Calculations on Cs2In3 (I4/mmm, No. 139) with r²SCAN yield an Im ε_inter at ħω = 3 eV of 10 and an Im ε_inter at ħω = 5 eV of 2.8.
Calculations on Sc3Cu4Zn2 (C2/m, No. 12) with r²SCAN yield a lightness (L*) of 80, a color coordinate a* of 5, a CIELAB b* (+ yellow, − blue) of 12 and a chroma (C*_ab) of 13.
Calculations on BaIr(PO4)2 (C2/m) with r²SCAN yield a number of 5p electrons per barium atom in filled states of 6.0, a centre of gravity of the occupied Ba 5p states with respect to the top of the valence band of -11.66 eV, a number of 5d electrons per iridium atom in filled states of 6.7, a centre of gravity of the occupied Ir 5d states with respect to the top of the valence band of -3.37 eV, a number of 3p electrons per phosphorus atom in filled states of 1.1 and a centre of gravity of the occupied P 3p states with respect to the top of the valence band of -6.55 eV.
Calculations on Cu2OF2 (Fddd, No. 70) with r²SCAN yield a net magnetization of 0.00 Bohr magnetons per atom.
Calculations on K3CoH6 (Pnma, No. 62) with r2SCAN shifted to the HSE06 gap yield a refractive index in the long-wavelength limit of 1.66, a high-frequency dielectric constant ε_∞ of 2.75, a real refractive index (589 nm) of 1.69, a Δn (long-wavelength limit) of 0.008, an optical anisotropy Δn (589 nm) of 0.010 and an Abbe coefficient of 30.
With r2SCAN+rVV10, we obtain for the 119Sn Mössbauer spectrum of InSnSe3 (P-1, No. 2) a δ_IS (Sn, rel. to CaSnO3 or SnO2) of 2.41 mm/s, a QS(Sn) of -0.51 mm/s, a V_zz(Sn) of 5.74 ×10²¹ V/m² and a η of the EFG at Sn of 0.69.
Calculations on Pd5Pt4Au (P4/mmm) with r²SCAN yield a N_4d(E_F) of Pd in states/(eV·Pd atom) of 1.32, a N_5d(E_F) of Pt in states/(eV·Pt atom) of 1.51 and a N_5d(E_F) of Au in states/(eV·Au atom) of 0.20.
Calculations on calcium metagermanate (R-3, No. 148) with r²SCAN yield an energy separation ΔE to the next valence band of 0.07 eV.